the reaction RhCp(CO)2* → Rh(cyclo[CCHCHCHCH])(CO)2* + H* on Rh(111) precovered with 1.9 (Cp) per nm², 1.57 nm² cell by r²SCAN+rVV10//rev-vdW-DF2 (remark: the same calculation in rev-vdW-DF2 missed its lab check on clean surfaces' barriers; the slab's lower magnetic state isn't used) => activation energy from the adsorbed reactant 0.67 eV, TS energy vs. gas-phase reactant -2.99 eV, ΔΔE_TS (covered − clean, each vs. gas phase) 0.22 eV
surface reaction SiCl(CH3)2_ads → Si(CH3)2_ads + Cl_ads on single-crystal Ir(111) by rev-vdW-DF2 (remark: this method missed its lab check) => activation energy from the adsorbed reactant 0.43 eV
elementary step *PO → *O + *P on Ru(0001) by rev-vdW-DF2 (remark: this method missed its lab check) => activation energy from the adsorbed reactant 0.75 eV
CH3F* → CH3* + F* on N/Ti-terminated TiN(100) by optB88-vdW//rev-vdW-DF2 (remark: the same calculation in rev-vdW-DF2 missed its lab check) => activation energy from the adsorbed reactant 0.60 eV, TS energy vs. gas-phase reactant 0.15 eV
SiClI3* → SiClI2* + I* on the Si-terminated (10-11) surface of hexagonal MoSi2 by optB88-vdW//rev-vdW-DF2 (remark: the same calculation in rev-vdW-DF2 missed its lab check; the saddle has no imaginary mode on a rigid slab) => activation energy from the adsorbed reactant 0.29 eV, TS energy vs. gas-phase reactant -0.56 eV
Mo(N(CH3)2)4* → Mo(CH3NCH2)(N(CH3)2)3* + H* on Si-precovered Mo(110) (11.4 Si/nm²), A = 1.75 nm² by RPBE//rev-vdW-DF2 (remark: includes a transfer of charge that depends on the cell, and is probably overstated) => activation energy from the adsorbed reactant 1.34 eV
the reaction Ta(NH2)Br5* → Ta(NH)Br5* + H* on N-terminated ε-TaN(10-11) by rev-vdW-DF2 (remark: this method missed its lab check; a lower path, on which other bonds change too, may exist; the barrier may be far too high, as the path may not begin at the reactant's lowest pose) => activation energy from the adsorbed reactant 0.70 eV
SiCl2* → SiCl* + Cl* on Si-terminated CoSi2(111) with 16.1 Si/nm² preadsorbed, A = 1.12 nm² by rev-vdW-DF2 (remark: this method missed its lab check on clean surfaces' barriers) => activation energy from the adsorbed reactant 0.53 eV, Ea,rev (from separately adsorbed products) 0.73 eV, TS energy vs. gas-phase reactant -1.17 eV, ΔΔE_TS (covered − clean, each vs. gas phase) 0.37 eV
the reaction CH3NH* → CH2NH* + H* on Ni-terminated δ-Ni2Si(100) (axes b < a < c) by optB88-vdW//rev-vdW-DF2 (remark: the same calculation in rev-vdW-DF2 missed its lab check) => activation energy from the adsorbed reactant 1.04 eV
SiI2* → SiI* + I* on the Si-terminated C54-TiSi2(111) surface by RPBE//rev-vdW-DF2 => activation energy from the adsorbed reactant 0.35 eV, TS energy vs. gas-phase reactant -1.00 eV
surface reaction CH3_ads → CH2_ads + H_ads on single-crystal Ni(111) by RPBE//rev-vdW-DF2 => activation energy from the adsorbed reactant 0.73 eV
the reaction Ta((CH3)3CN)(N(CH3)2)3* → Ta((CH3)3CN)(CH3NCH2)(N(CH3)2)2* + H* on Al-terminated Al3Ta(110) by optB88-vdW//rev-vdW-DF2 (remark: the same calculation in rev-vdW-DF2 missed its lab check; the barrier may be too low, as DFT didn't follow the whole path) => activation energy from the adsorbed reactant 1.22 eV, TS energy vs. gas-phase reactant -1.48 eV
surface reaction cyclo[CH2CH2CHCHCH](ads) → CpH(ads) + H(ads) on Al/Ir-terminated IrAl(110) by rev-vdW-DF2 (remark: this method missed its lab check) => activation energy from the adsorbed reactant 0.70 eV
C6* (chain) → CCCC* + C2* on Si-terminated NiSi2(111), chain-C6: a chain of bare carbon atoms by rev-vdW-DF2 (remark: this method missed its lab check; the surface itself rearranges) => activation energy from the adsorbed reactant 1.82 eV
C2H5* → CH3CH* + H* on Al/Rh-terminated RhAl(110) by RPBE//rev-vdW-DF2 => activation energy from the adsorbed reactant 0.69 eV
SiClF3* → SiClF2* + F* on Co/Si-terminated CoSi(100) by r²SCAN+rVV10//rev-vdW-DF2 (remark: the same calculation in rev-vdW-DF2 missed its lab check; only an estimate, as no saddle converged; the slab's lower magnetic state isn't used) => activation energy from the adsorbed reactant 0.73 eV, TS energy vs. gas-phase reactant 0.20 eV
dissociation of adsorbed C2H4 into 2 adsorbed CH2 on the Si-terminated Mo3Si(110) surface by RPBE//rev-vdW-DF2 => activation energy from the adsorbed reactant 1.02 eV, TS energy vs. gas-phase reactant 0.87 eV
the reaction cyclo[CH(SiH3)CHCHCHCH]* → cyclo[CH(SiH2)CHCHCHCH]* + H* on Si-terminated PtSi(011) (axes b < a < c) by RPBE//rev-vdW-DF2 (remark: DFT didn't follow the whole path) => activation energy from the adsorbed reactant 0.80 eV, TS energy vs. gas-phase reactant -0.15 eV
the reaction CpH* → (Cp)* + H* on Al-terminated θ-CuAl2(001) by optB88-vdW//rev-vdW-DF2 (remark: the same calculation in rev-vdW-DF2 missed its lab check) => activation energy from the adsorbed reactant 1.06 eV, TS energy vs. gas-phase reactant -0.52 eV
CH3N(CH)CCH* fragmentation step giving CH3NCCH* + CH* on a CoAl(110) slab with an Al/Co mixed termination by RPBE//rev-vdW-DF2 => activation energy from the adsorbed reactant 0.65 eV
bond scission in adsorbed CHNH2 yielding CHNH* + H* on the Ni/Si termination of NiSi(010) (Miller indices for b < a < c) by optB88-vdW//rev-vdW-DF2 (remark: the same calculation in rev-vdW-DF2 missed its lab check) => activation energy from the adsorbed reactant 0.88 eV
reaction Al(Me-amd)* → Al* + Me-amd* on Al/Sc-terminated Al3Sc(111), Me-amd: N,N'-dimethylacetamidinate by optB88-vdW//rev-vdW-DF2 (remark: the same calculation in rev-vdW-DF2 missed its lab check) => activation energy from the adsorbed reactant 0.45 eV
CH2OH(a) → HCHO(a) + H(a) on the (110) face of CsCl-prototype RuSi terminated by both Ru and Si by rev-vdW-DF2 (remark: this method missed its lab check) => activation energy from the adsorbed reactant 0.64 eV
the reaction TiF3* → TiF2* + F* on Al-terminated γ-TiAl(110) by RPBE//rev-vdW-DF2 (remark: may include the slab's own magnetism) => activation energy from the adsorbed reactant 0.64 eV
splitting of surface-bound NH into adsorbed hydrogen and nitrogen atoms on Si-terminated NbSi2(10-12) by RPBE//rev-vdW-DF2 (remark: the surface itself rearranges) => activation energy from the adsorbed reactant 1.42 eV
surface reaction BH2Br_ads → BH2_ads + Br_ads on single-crystal W(110) by r²SCAN+rVV10//rev-vdW-DF2 (remark: the same calculation in rev-vdW-DF2 missed its lab check) => activation energy from the adsorbed reactant 0.05 eV, TS energy vs. gas-phase reactant -3.38 eV
the reaction CH2C(C)CH2* → CH2C(C)CH* + H* on Al-terminated RuAl(100) precovered with 1.9 tmm per nm², 1.07 nm² cell, tmm: trimethylenemethane by optB88-vdW//rev-vdW-DF2 (remark: the same calculation in rev-vdW-DF2 missed its lab check on clean surfaces' barriers) => activation energy from the adsorbed reactant 1.88 eV, Ea,rev (from separately adsorbed products) 0.53 eV, ΔΔE_TS (covered − clean, each vs. gas phase) 0.00 eV
cyclo[CH(SiI2)CHCHCHCH]* decomposition to (Cp)* and SiI2* over Si-terminated TiSi(210) (indexed with b < c < a) by r²SCAN+rVV10//rev-vdW-DF2 (remark: the same calculation in rev-vdW-DF2 missed its lab check; close to its periodic image, so may depend on the cell's size; the saddle is mainly another motion than the bond's breaking; further bonds break past the saddle) => activation energy from the adsorbed reactant 0.28 eV
reaction Ir(CH3NC(CH2)NCH3)(CO)2* → Ir(CO)2* + CH3NC(CH2)NCH3* on Si-terminated IrSi(011) (axes b < a < c) by RPBE//rev-vdW-DF2 => activation energy from the adsorbed reactant 0.33 eV
reaction AlH2(acac)* → AlH(acac)* + H* on Al/Ni-terminated NiAl(110), acac: acetylacetonate by RPBE//rev-vdW-DF2 => activation energy from the adsorbed reactant 0.10 eV, TS energy vs. gas-phase reactant -0.95 eV
decomposition of adsorbed Mo(NH)I2 to adsorbed MoI2 and NH over the Mo/N-terminated (001) surface of β-Mo2N by r²SCAN+rVV10//rev-vdW-DF2 (remark: the same calculation in rev-vdW-DF2 missed its lab check; the program warned about an electronic state) => activation energy from the adsorbed reactant 0.82 eV
loss of one I atom from adsorbed SiI2OCH3 to the surface, forming SiIOCH3* and I*, on Si-terminated TaSi2(10-12) by rev-vdW-DF2 (remark: this method missed its lab check) => activation energy from the adsorbed reactant 0.24 eV